Q: What does DFT-HSE06 give for the neutral Al vacancy (next to 4 Cu) in tetragonal Pt3Cu2Al10 (space group I4/mmm, tetragonal) (30 atoms per supercell, pure elements as reference) (remark: doubtful: it includes the strain energy of another functional's geometry)?
A: The defect formation energy is 2.21 eV.

Task: estimate the DFT (LDA) result for the neutral Zn vacancy in tetragonal ordered Mg0.5Zn0.5S (space group I-42d, tetragonal) (32 atoms per supercell, pure elements as reference) (remark: doubtful: it includes the strain energy of another functional's geometry).
Answer: defect formation energy 4.67 eV

Task: estimate the DFT-HSE06 result for the neutral Rb vacancy (site 1 of 2) in rhombohedral Rb3LaCl6 (space group R-3, rhombohedral) (30 atoms per supercell, pure elements as reference) (remark: doubtful: it includes the strain energy of another functional's geometry).
Answer: defect formation energy 5.88 eV

Task: estimate the DFT-PBEsol result for a neutral O interstitial in rutile HfO2 (space group P42/mnm) (24-atom cell, Hf-rich).
Answer: defect formation energy 6.76 eV

Task: estimate the DFT-HSE06 result for the neutral C vacancy (site 4 of 4) in monoclinic Hf5Ta2C7 (space group C2/m, monoclinic) (42 atoms per supercell, pure elements as reference) (remark: doubtful: it includes the strain energy of another functional's geometry).
Answer: defect formation energy 1.22 eV

Task: estimate the DFT-PBEsol result for the neutral H interstitial in orthorhombic YRhGe (space group Pnma, orthorhombic) (24 atoms per supercell, pure elements as reference).
Answer: defect formation energy -0.26 eV

Q: What does r2SCAN+D3(BJ) give for the neutral Zn vacancy (4-fold site) in tetragonal Sr2Zn3InAl4 (space group P-4m2, tetragonal) (30 atoms per supercell, pure elements as reference)?
A: The defect formation energy is 1.27 eV.

Q: What does DFT-HSE06 give for the neutral H interstitial in orthorhombic HfSn3O8 (space group Immm, orthorhombic) (24 atoms per supercell, pure elements as reference) (remark: doubtful: it includes the strain energy of another functional's geometry)?
A: The defect formation energy is 1.69 eV.

Q: What does DFT-r2SCAN give for neutral interstitial In in trigonal ScIn2AlN4 (space group P3m1, trigonal) (32 atoms per supercell, pure elements as reference)?
A: The defect formation energy is 6.82 eV.

Q: What does rVV10 give for neutral antisite Ta on the Hf sublattice in trigonal HfTaSSe3 (space group P3m1, trigonal) (24 atoms per supercell, pure elements as reference)?
A: The defect formation energy is 1.56 eV.

Q: What does r2SCAN+SOC give for the neutral W vacancy (site 2 of 3) in monoclinic W3Si5C8 (space group Cm, monoclinic) (32 atoms per supercell, pure elements as reference) (remark: doubtful: it includes the strain energy of another functional's geometry)?
A: The defect formation energy is 1.93 eV.

Q: What does MS-B86bl give for a neutral Cu vacancy in RuCuAl3 (space group I4mm) (25-atom cell, from the pure elements) (remark: doubtful: it includes the strain energy of another functional's geometry)?
A: The defect formation energy is 0.84 eV.

Task: estimate the DFT-HSE06 result for neutral antisite Rh on the Zn sublattice in hexagonal La6RhZn2 (space group P-62m, hexagonal) (27 atoms per supercell, pure elements as reference) (remark: doubtful: it includes the strain energy of another functional's geometry).
Answer: defect formation energy -1.13 eV

Q: What does DFT-r2SCAN give for the neutral As vacancy (site 4 of 6) in monoclinic GaAl6As6Sb (space group Cm, monoclinic) (42 atoms per supercell, pure elements as reference) (remark: doubtful)?
A: The defect formation energy is 3.85 eV.

Task: estimate the r2SCAN+rVV10 result for a neutral Mg vacancy in MgZn2O3 (space group P-3m1) (48-atom cell, from the pure elements).
Answer: defect formation energy 8.20 eV

Task: estimate the DFT-r2SCAN result for neutral interstitial Sc in triclinic ordered Sc0.5In0.5N (space group P1, triclinic) (24 atoms per supercell, pure elements as reference).
Answer: defect formation energy 2.13 eV

Task: estimate the r2SCAN+D3(BJ) result for neutral interstitial Ta in trigonal TiHfTaSe6 (space group P3m1, trigonal) (36 atoms per supercell, pure elements as reference).
Answer: defect formation energy -0.76 eV

Task: estimate the DFT-HSE06 result for the neutral W vacancy (site 3 of 3) in monoclinic Ta5NbW3Ru3 (space group Pm, monoclinic) (24 atoms per supercell, pure elements as reference) (remark: doubtful: it includes the strain energy of another functional's geometry).
Answer: defect formation energy 2.82 eV

Task: estimate the DFT-PBEsol result for the neutral Ca vacancy in trigonal CaAuAs (space group P31m, trigonal) (27 atoms per supercell, pure elements as reference).
Answer: defect formation energy 3.31 eV

Task: estimate the DFT-PBEsol result for the neutral C vacancy in hexagonal Nb4GeC2Sb (space group P-6m2, hexagonal) (32 atoms per supercell, pure elements as reference).
Answer: defect formation energy 2.11 eV

Task: estimate the optB88-vdW result for a neutral Ge interstitial in Ge2Si9C (space group Cm) (36-atom cell, from the pure elements) (remark: doubtful: it includes the strain energy of another functional's geometry).
Answer: defect formation energy 4.36 eV

Task: estimate the DFT-PBEsol result for the neutral N vacancy in hexagonal RaThN2 (space group P6_3/mmc, hexagonal) (32 atoms per supercell, pure elements as reference).
Answer: defect formation energy 2.30 eV

Task: estimate the SevenNet-l3i5 (machine-learned potential) result for neutral antisite S on the Cu sublattice in tetragonal ordered CuS0.5Te0.5 (space group I-42d, tetragonal) (32 atoms per supercell, pure elements as reference).
Answer: defect formation energy 0.78 eV

Q: What does SOGGA give for the neutral O vacancy in monoclinic FeOBr (space group P2/c, monoclinic) (24 atoms per supercell, pure elements as reference) (remark: doubtful: it includes the strain energy of another functional's geometry)?
A: The defect formation energy is 2.73 eV.